Computed values

Sb8O8BrCl3F4 (space group P1) by r2SCAN+rVV10 -> exfoliation energy 15.3 meV/Å²
LuB₄ (lutetium tetraboride) (space group P4/mbm, #127) by r2SCAN -> spin polarisation of the current, negative for the minority spin 0.00 %, lowest plasma frequency of any direction 2.99 eV, highest plasma frequency of any direction 4.27 eV, resistivity times mean free path 30.2 10⁻¹⁶ Ω m², resistivity times mean free path, along the best axis 20.4 10⁻¹⁶ Ω m², resistivity times mean free path, along the worst axis 39.9 10⁻¹⁶ Ω m²
Cs2GaP (space group Fmmm) by r2SCAN -> formation energy -0.39 eV per atom
CaCd₂P₂ (space group P3̄m1, #164) by r2SCAN -> bulk modulus 62 GPa
TiMn₃B₄ (space group Pm, #6) by r2SCAN -> bulk modulus 173 GPa
NiPtO₃ (space group R3c, #161) by r2SCAN -> volume 10.4 Å³ per atom
sulvanite Cu3VS4 (space group P-43m), temperature: 300, grain: 50, mass of: S, mass: 79.0 by Boltzmann equation in r2SCAN+rVV10, with S's mass set to 79 -> share of the lattice thermal conductivity that is tunnelling between modes at 300 K by the Boltzmann equation in r2SCAN, with one element's mass changed 1.07 %, share of the heat-carrying phonons' scattering that is by four-phonon collisions at 300 K by the Boltzmann equation in r2SCAN, with one element's mass changed 11.4 %, free path beyond which half of the heat is carried at 300 K by the Boltzmann equation in r2SCAN, with one element's mass changed 104.6 nm, lattice thermal conductivity along a at 300 K by the Boltzmann equation in r2SCAN, with one element's mass changed 8.23 W/(m K), lattice thermal conductivity along b at 300 K by the Boltzmann equation in r2SCAN, with one element's mass changed 8.23 W/(m K), lattice thermal conductivity along c at 300 K by the Boltzmann equation in r2SCAN, with one element's mass changed 8.23 W/(m K)
LiGa₂ (space group P6₂22, #180) by r2SCAN, for the best-conducting or the mean polarisation -> energy of the lowest plasmon for the best-conducting or the mean polarisation 13.60 eV
CuBe2BS4 (space group I-4), temperature: 300 by HSE06 -> lattice thermal conductivity in its best direction at 300 K by the Boltzmann equation in HSE06 23.82 W/(m K), mean lattice thermal conductivity with one isotope of each element at 300 K by the Boltzmann equation in HSE06 23.32 W/(m K), share of the heat-carrying phonons' scattering that is by four-phonon collisions at 300 K by the Boltzmann equation in HSE06 6.4 %, free path beyond which half of the heat is carried at 300 K by the Boltzmann equation in HSE06 470.5 nm, lattice thermal conductivity along a at 300 K by the Boltzmann equation in HSE06 23.82 W/(m K), lattice thermal conductivity along b at 300 K by the Boltzmann equation in HSE06 23.82 W/(m K)
TlHoTe₂ (space group R3̄m, #166) by r2SCAN+rVV10 -> volume 33.9 Å³ per atom
Ca2InGa (space group Fm-3m), spin-orbit: if heavy by r2SCAN -> logarithmic mean energy of the phonons that couple in r2SCAN, with any correction for spin-orbit coupling 6.0 meV, London penetration depth without defects in r2SCAN, with any correction for spin-orbit coupling 41 nm, coherence length without defects in r2SCAN, with any correction for spin-orbit coupling 388 nm, spread of the superconducting gap over the Fermi surface in r2SCAN, with any correction for spin-orbit coupling 43 %, product of λ and the phonons' mean square energy in r2SCAN, with any correction for spin-orbit coupling 71 meV², thermodynamic critical field at 0 K 16 mT
Na₂HgGeS₄ (space group Pmn2₁, #31) by HSE06 -> calculated band gap 2.48 eV
SmErO₃ (space group Pnma, #62) by r2SCAN+rVV10 (remark: 4f moments left out) -> magnetic moment 0.00 μB per atom
CuGaGe₂P₄ (space group I4̄2m, #121) by HSE06 -> formation energy -0.23 eV per atom
CaHfAs₂ (space group R3̄m, #166) by r2SCAN -> formation energy -1.36 eV per atom
CuPt-ordered Ga2AsP (space group R3m) by r2SCAN -> shear modulus 52 GPa, Young's modulus 129 GPa